DFT results

a-HfO2 slab with 6.7 surface OH per nm², inhibitor layer of ethanethiol (bound by EtSH + OH* → C2H5S* + H2O), 1.19 nm² slab cell, inhibitor loading 0.8 molecules/nm² by r2SCAN+rVV10 (remark: one patch of a glass that a learned potential made) -> fraction of the surface covered by the molecules' van der Waals spheres 0.17, diameter of the widest opening 10.0 Å, mean height of the molecules' top atoms above the surface 2.5 Å
amorphous Si3N4 with 4.3 NH2 and 4.3 NH per nm², inhibitor layer of octylphosphonic acid (bound by OctPO3H2 + NH2* → PC8H18O3* + NH3), 1.16 nm² cell, 0.9 molecules per nm² by r2SCAN+rVV10 (remark: one patch of a glass that a learned potential made; the slab has a lower form) -> fraction of the surface covered by the molecules' van der Waals spheres 0.54, diameter of the widest opening 4.3 Å, mean height of the molecules' top atoms above the surface 4.0 Å
model SiOCH: methylated a-SiO2, 2.8 Si-CH3 nm⁻², 1.4 OH nm⁻², full inhibitor layer of chlorotrimethylsilane (bound by SiMe3Cl + H* → SiC3H9* + HCl), 1.45 nm² slab cell, inhibitor loading 0.7 molecules/nm² by r2SCAN+rVV10 (remark: another form might fill its gaps; one patch of a glass that a learned potential made; the slab may have a lower form; this layer may not form) -> fraction of the surface covered by the molecules' van der Waals spheres 0.22, diameter of the widest opening 10.0 Å, mean height of the molecules' top atoms above the surface 3.5 Å
pristine Cu(111), inhibitor layer of phenol (bound by phenol → C6H5O* + ½ H2), 1.48 nm² slab cell, inhibitor loading 0.7 molecules/nm² by r2SCAN+rVV10 -> fraction of the surface covered by the molecules' van der Waals spheres 0.25, diameter of the widest opening 8.2 Å, mean height of the molecules' top atoms above the surface 2.6 Å
pristine W(110), inhibitor layer of diethyl sulfide (bound by Et2S → C2H5S* + C2H5*), 1.48 nm² slab cell, inhibitor loading 0.7 molecules/nm² by r2SCAN+rVV10 -> fraction of the surface covered by the molecules' van der Waals spheres 0.25, diameter of the widest opening 8.2 Å, mean height of the molecules' top atoms above the surface 5.0 Å
pristine (100) surface of TiN, inhibitor layer of hexamethyldisilazane (bound by SiMe3(NHSiMe3) → Si2C6H18N* + ½ H2), 1.78 nm² slab cell, inhibitor loading 0.6 molecules/nm² by r2SCAN+rVV10 (remark: its electronic state is in doubt) -> fraction of the surface covered by the molecules' van der Waals spheres 0.29, diameter of the widest opening 9.3 Å, mean height of the molecules' top atoms above the surface 5.6 Å
pristine Ru(0001), inhibitor layer of hexanethiol (bound by HexSH → C6H13S* + ½ H2), 1.57 nm² slab cell, inhibitor loading 0.6 molecules/nm² by r2SCAN+rVV10 -> fraction of the surface covered by the molecules' van der Waals spheres 0.27, diameter of the widest opening 8.3 Å, mean height of the molecules' top atoms above the surface 4.8 Å
amorphous Al2O3 slab terminated by 7.2 F per nm², full inhibitor layer of aniline (bound by aniline → aniline*), 1.11 nm² slab cell, inhibitor loading 0.9 molecules/nm² by r2SCAN+rVV10 (remark: one more molecule would fit; one patch of a glass that a learned potential made; the slab has a lower form) -> fraction of the surface covered by the molecules' van der Waals spheres 0.36, diameter of the widest opening 7.4 Å, mean height of the molecules' top atoms above the surface 1.7 Å